With PBEsol, we obtain for V3Cr3Sn2 (R32) (m/n superlattice, m = 1, n = 1) a V/N of 13.9 Å^3/atom.